{"compound": "AlSb (F-43m) with Be replacing 1.56% of the Al atoms (2.7×10²⁰ cm⁻³)", "system": "non-SOC calculation, ordered array of charge-neutral dopants, undoped r2SCAN+rVV10 cell parameters", "method": "TASK on r²SCAN geometries", "remark": "not checked against measurements", "number of free holes per dopant": 1}
{"compound": "bare GaN(10-10)", "system": "surface Ga atom (bonded to 3 N, and to Br of the adsorbate; 0.2 Å below the adsorbate-free surface's top heavy atom) beside intact adsorbed HBr, coverage 1.01 per nm²", "method": "HSE06 ΔSCF on r²SCAN+rVV10 geometries", "remark": "its lab check passed, but had no case like this; its calibration, in a metal, may not carry over; at best metastable, as a reacted form is lower", "core-level Ga 2p3/2 binding energy (from the vacuum level of the adsorbate-free surface, calibrated to one measured line) [eV]": 1122.16}
{"compound": "amorphous InGaZnO4 quenched at 3 K/ps", "system": "In atom (neighbours O at 2.06, 2.08, 2.14, 2.22 and 2.34 Å; nearest metal Ga at 3.03 Å; 4.93 Å from the defect) at an O vacancy holding one H (charge 0; as H on metal; the missing O was bonded to 2 In and 1 Zn; nearest metals In at 1.9 Å, In at 2.1 Å, Zn at 2.1 Å, Ga at 3.3 Å and Zn at 3.4 Å)", "method": "HSE06 on r²SCAN geometries", "remark": "not checked against measurements; a learned potential made the glass; it may ionize in a larger cell; this method's Ga and In couplings were 30 to 70% too small in two measured radicals; the isotropic part lacks core polarization; this form is never the stable one in HSE06", "isotropic ¹¹⁵In hyperfine coupling [MHz]": 138, "principal ¹¹⁵In hyperfine value (smallest in size) [MHz]": 137, "principal ¹¹⁵In hyperfine value (middle in size) [MHz]": 137, "principal ¹¹⁵In hyperfine value (largest in size) [MHz]": 141}
{"compound": "GaP (F-43m) with Sc replacing 3.12% of the Ga atoms (7.7×10²⁰ cm⁻³)", "system": "periodic dopants in charge state q = 0, undoped lattice parameters from r2SCAN, w/o SOC", "method": "TASK on r²SCAN geometries", "remark": "not checked against measurements", "energy of the conduction valley at L relative to the band edge (undoped host) [eV]": 0.232, "change on doping in the energy of the conduction valley at L relative to the band edge [eV]": 0.160, "energy of the conduction valley at Γ relative to the band edge (undoped host) [eV]": 0.797, "change on doping in the energy of the conduction valley at Γ relative to the band edge [eV]": 0.084}
{"compound": "zinc-blende SiGe", "space_group": "F-43m", "system": "Mn on Si's site, an ordered alloy, charge 0, spin 3/2, about C3v symmetry, nucleus: Si with 4 Ge at 2.38 to 2.40 Å, 3.92 Å from the atom with the most spin, mean of 3 alike", "method": "HSE", "remark": "may be spin-contaminated; sensitive to the k-mesh; the isotropic part lacks core polarization", "isotropic ²⁹Si hyperfine coupling a [MHz]": -4.23, "axial ²⁹Si hyperfine coupling b (A∥ = a + 2b) [MHz]": -0.31}
{"compound": "addition channel of the gas-phase MoOCl4 + HCOOH reaction leading to Mo(HCOO)(OH)Cl4", "method": "ωB97X-D3(BJ)", "Hirshfeld charge on the Mo in the first reactant [e]": 0.82, "H-O distance (reacting bond in the second reactant) [Å]": 0.97, "H-O Mayer bond order (reacting bond in the second reactant)": 0.95}
{"compound": "diamond cubic Si", "space_group": "Fd-3m, cubic", "system": "substitutional Bi impurity adjacent to a Si self-interstitial, N↑ − N↓ equivalent to 1 μB at q = +2 and 0 μB at q = +1, higher-lying local minimum at q = +1", "method": "HSE", "remark": "one charge is never the lowest (negative U); it has rearranged away from the named sites; the pair isn't bound at some charges; such values missed their lab check", "emission width at 0 K (electron capture at charge +2) [eV]": 0.11}
{"compound": "amorphous In-Ga oxide (In:Ga = 2:1)", "system": "In atom (bonded to 6 O; 2.76 Å from the defect) at interstitial H (charge +1; as a hydroxyl; nearest metals In at 2.6 Å, Ga at 2.6 Å, In at 2.7 Å, In at 2.8 Å and In at 3.5 Å)", "method": "r²SCAN", "remark": "such values missed their lab check, which had only other elements; a learned potential made the glass", "quadrupole coupling C_Q of ¹¹⁵In [MHz]": 193, "field-gradient asymmetry η": 0.46}
{"compound": "Si–N bond-breaking reaction between HF and Si(NH2)2(OH)-NHSiH3 (silicon nitride in the cluster approximation) under aqueous conditions", "system": "with 6 extra explicit water molecules and 1 M etchant, via an associative route", "method": "r²SCAN-D4/SMD//B3LYP-D4", "remark": "this method missed its lab check; the change with temperature is unreliable; probably overstates the barrier, as another protonated group would leave first; ωB97M-V's Si-N barriers are far below those from measured etch rates", "log10 of the Eyring rate per bond in s⁻¹ (80 °C, 1 mol/L of etchant)": 7.1}
{"compound": "gas-phase oxidative addition of CH3CH2I at Ir(hfac)(CO) to form Ir(C2H5)(hfac)I(CO)", "system": "hfac: hexafluoroacetylacetonate", "method": "ωB97M-V//ωB97X-D3(BJ)", "Eckart tunneling factor at the highest transition state (100 °C)": 1, "Eckart tunneling factor at the highest transition state (200 °C)": 1, "Eckart tunneling factor at the highest transition state (300 °C)": 1, "Eckart tunneling factor at the highest transition state (400 °C)": 1}
{"compound": "clean C54-TiSi2(001) slab", "system": "C atom (bonded to H and C, and to Si and Ti of the surface; one of 2 alike) of intact adsorbed C2H2, surface coverage 0.64 nm⁻²", "method": "r²SCAN ΔSCF on r²SCAN+rVV10 geometries", "remark": "its lab check passed, but had no case like this; the thin slab distorts; the surface is metastable, as it has a lower form", "core-level C 1s binding energy (from the Fermi level, calibrated to one measured line) [eV]": 283.04}
{"compound": "vacancy-compensated Ca-doped Hf0.5Zr0.5O2 (monoclinic, P21/c) with 6.25% Ca on cation sites and 3.12% vacancies on O sites", "system": "on a (001) polar-phase template at -2% epitaxial strain, in its own energetically favored orientation, one Hf15Zr15Ca2O62 quasirandom configuration", "method": "HSE06 on r²SCAN+rVV10 geometries", "remark": "not checked against measurements", "highest filled level relative to the polar Pca21 film's (aligned at the anions) [eV]": -0.10, "lowest empty level relative to the polar Pca21 film's (aligned at the anions) [eV]": 0.10}
{"compound": "one H atom on free-standing monolayer 1H-MoS2 with two S vacancies, one in each face and as close as they can be", "method": "rev-vdW-DF2 on r²SCAN+rVV10 geometries", "remark": "r2SCAN+rVV10 missed the one such barrier measured; partly strain, at r2SCAN+rVV10's lattice constant", "energy relative to the free atom (at the transition state for passing through) [eV]": -2.41, "energy relative to ½ H2 (at the transition state for passing through) [eV]": 0.01, "energy relative to an adatom on the pristine sheet (at the transition state for passing through) [eV]": -1.63}
{"compound": "Mg substituting for Si at the (011) twin boundary in MnP-type NiSi", "system": "3.01 solute atoms per nm²", "method": "PBEsol + Landauer transport", "remark": "the same calculation in r2SCAN missed its lab check on pure metals' clean boundaries; the solute hardly binds there; the solute's site lies off the boundary plane; may not be converged", "specific resistance added to the clean boundary's [fΩ m²]": 0.55, "specific resistance [fΩ m²]": 2.33, "mean electron reflection probability [%]": 57.0, "Landauer conductance per area [×10¹⁵ S/m²]": 0.2447}
{"compound": "β-Si3N4(0001) with 6.0 NH2 and 6.0 NH per nm²", "system": "band of the Si-N stretch of NH2 bonded to Si (mixed with the motion of the slab's own bonds; 6 modes per cell) at the reacting site before the step N-MoF5* + NH3 → N-MoF4(NH2)* + HF (earlier: MoF6 binds at N-H and loses F as HF; one surface proton had also moved), 1.5 nm² cell", "method": "GGA-PBEsol", "remark": "not checked against measurements; less sure, as it couples to atoms that were held", "infrared intensity (per cell, field normal to the surface) [km/mol]": 21}
{"compound": "HfO2", "system": "recoiling O atom, monoclinic baddeleyite structure, axes a < b < c, β = 99°, bonded to 3 Hf, 192-atom cell at 0 K, kicked along [0.56 1 0.7], 55° from pointing at a bonded neighbour, on a line that passes 0.8 Å from the O atom 2.7 Å ahead, one trajectory after a recoil of 35.7 eV", "method": "r²SCAN molecular dynamics", "number of vacant Hf sites left": 0.00, "number of vacant O sites left": 1, "number of atoms left out of place (interstitial, shifted or on another element's site)": 2, "number of atoms that took a like atom's site": 0.00, "final distance of the struck atom from its site [Å]": 6.7}